G0W0@ωB97X-D3(BJ)//ωB97X-D3(BJ) gives gaseous AsClBr2 (name: dibromochloroarsine) (remark: not checked against measurements) a BE of occupied level 10 (levels counted from the highest, degeneracies grouped) of 24.7 eV and a BE of occupied level 11 (levels counted from the highest, degeneracies grouped) of 26.3 eV.

G0W0@ωB97X-D3(BJ)//ωB97X-D3(BJ) predicts that gaseous AsCl2(SH) (name: dichloro(sulfanyl)arsine) (remark: not checked against measurements) has a BE of occupied level 10 (levels counted from the highest, degeneracies grouped) of 23.5 eV, a BE of occupied level 11 (levels counted from the highest, degeneracies grouped) of 25.1 eV and a BE of occupied level 12 (levels counted from the highest, degeneracies grouped) of 26.4 eV.

G0W0@ωB97X-D3(BJ)//ωB97X-D3(BJ) predicts that gaseous SeCl(OMe) (name: chloro(methoxo)selenium) (remark: not checked against measurements) has a BE of occupied level 10 (levels counted from the highest, degeneracies grouped) of 21.1 eV, a BE of occupied level 11 (levels counted from the highest, degeneracies grouped) of 23.3 eV, a BE of occupied level 12 (levels counted from the highest, degeneracies grouped) of 26.0 eV and a BE of occupied level 13 (levels counted from the highest, degeneracies grouped) of 32.0 eV.